Simulation summary

La on Ga's site in wurtzite GaN in P63mc (charge +1, 1 unpaired electron, no free-carrier scattering, 1e20 defects/cm³, averaged over directions) was studied in PBEsol (partly with r2SCAN force constants) + T-matrix and Boltzmann transport (remark: the same calculation in r2SCAN missed its lab check on dopants that give free carriers; the defect's scattering is probably a little low; leaves out scattering by the defect's spin or reorientation; rough, as its electronic state depends on the k-points; sensitive to a small gap between the defect's levels), where its κ_lat at 300 K with boundary scattering (L = 20 nm) equals 15.2 W/mK, its κ_lat at 300 K with boundary scattering (L = 100 nm) equals 30.8 W/mK and its κ_lat at 300 K with boundary scattering (L = 1000 nm) equals 47.8 W/mK. The Ce_Ga defect in beta-gallium sesquioxide (1×10²⁰ cm⁻³ defects of charge +1 on octahedral gallium sites, free-carrier scattering omitted, a axis longest and b shortest) was studied in PBEsol (partly with r2SCAN force constants) + T-matrix and Boltzmann transport (remark: the same calculation in r2SCAN missed its lab check on dopants that give free carriers; the defect's scattering is probably a little low), where its κ_L along a at 300 K equals 9.10 W/mK, its κ_ph (∥ b, T = 300 K) equals 15.3 W/mK and its lattice thermal conductivity κ_L along c* at 300 K equals 11.6 W/mK. Within HSE06 (partly with r2SCAN force constants) + T-matrix and Boltzmann transport, the Cu_Mg defect in magnesium monoxide (MgO) (1 × 10²⁰ cm⁻³ neutral defects, each with 1 unpaired spin) (remark: the same calculation in r2SCAN missed its lab check; leaves out scattering by the defect's spin or reorientation; from a small supercell, whose images affect the defect strongly) is found to have a κ_lat at 300 K with boundary scattering (L = 20 nm) of 17.4 W/mK, a κ_lat at 300 K with boundary scattering (L = 100 nm) of 26.5 W/mK and a κ_lat at 300 K with boundary scattering (L = 1000 nm) of 34.1 W/mK. Interstitial P in zinc-blende GaAs in F-43m (charge -1, no free-carrier scattering) was studied in HSE06 (partly with r2SCAN force constants) + T-matrix and Boltzmann transport (remark: the same calculation in r2SCAN missed its lab check on dopants that give free carriers; the defect's scattering is probably a little low; from a small supercell, whose images affect the defect strongly), where its lattice thermal conductivity κ_L (300 K, 1e17 defects/cm³) equals 46.1 W/mK, its lattice thermal conductivity at 300 K for a defect concentration of 1 × 10¹⁸ cm⁻³ equals 44.9 W/mK, its lattice thermal conductivity (LTC) with 1 × 10^19 defects/cm^3 at T = 300 K equals 37.6 W/mK, its lattice thermal conductivity κ_L (300 K, 1e20 defects/cm³) equals 20.2 W/mK and its 300 K lattice thermal conductivity at a defect density of 1E21 cm-3 equals 7.07 W/mK. Within HSE06 (partly with r2SCAN force constants) + T-matrix and Boltzmann transport, the Co_C defect in 3C-carborundum (q = +2, S = 1/2, Co displaced into an interstitial-vacancy-like configuration, defect density 1e20 cm⁻³, without electron-phonon scattering) (remark: the same calculation in r2SCAN missed its lab check on dopants that give free carriers; the defect's scattering is probably a little low; leaves out scattering by the defect's spin or reorientation; may not be converged in the phonon mesh; from a small supercell, whose images affect the defect strongly; rough, as a distortion around the defect is nearly unstable) is found to have a κ_L (300 K, defect IFC perturbation only) of 167 W/mK. Within PBEsol (partly with r2SCAN force constants) + T-matrix and Boltzmann transport, the Au_In defect in IGZO (ZnInGaO4) in R3m (ordered host, 1×10²⁰ defects per cm³ in charge state 0) (remark: the same calculation in r2SCAN missed its lab check; the real, disordered material conducts heat much less well) is found to have a lattice thermal conductivity perpendicular to the c axis at 300 K of 21.6 W/mK and a phonon thermal conductivity parallel to the c-axis at T = 300 K of 14.8 W/mK. Within HSE06 (partly with r2SCAN force constants) + T-matrix and Boltzmann transport, interstitial As in zinc-blende BP in F-43m (charge +1, no free-carrier scattering, 1e20 defects/cm³) (remark: the same calculation in r2SCAN missed its lab check on dopants that give free carriers; from a small supercell, whose images affect the defect strongly) is found to have a phonon thermal conductivity at 300 K including only the defect's force-constant perturbation and not its mass of 162 W/mK. Within PBEsol (partly with r2SCAN force constants) + T-matrix and Boltzmann transport, the F_i defect in aluminium arsenide (AlAs) (defects of charge -1 at 1 × 10²⁰ cm⁻³, no scattering by free electrons or holes) (remark: the same calculation in r2SCAN missed its lab check on dopants that give free carriers; the defect's scattering is probably a little low) is found to have a κ_lat at 300 K with boundary scattering (L = 20 nm) of 6.17 W/mK, a κ_lat at 300 K with boundary scattering (L = 100 nm) of 12.5 W/mK and a κ_lat at 300 K with boundary scattering (L = 1000 nm) of 22.6 W/mK.